Crystal, Space group, System, Method, Remark, Result
UIr₂Si₂, "P4/nmm, tetragonal", -, LDA, not the ground state, formation energy -0.73 eV/atom
Sc₂HfZr₃Al₆, "P1, triclinic", -, HSE06, doubtful: it includes the strain energy of another functional's geometry, energy relative to the Imm2 order with 33% unlike pairs -3.797 meV/atom
In₃Ga₂As₃Sb₂, "Imm2, orthorhombic", [010] axis strained uniaxially by -1.5%, r2SCAN, -, "energy relative to the unstrained cell 1.646 meV/atom; uniaxial stress, positive in tension -1.206 GPa"
Ti2S3Te, P3m1, -, LDA+SOC, -, volume 19.2 Å³/atom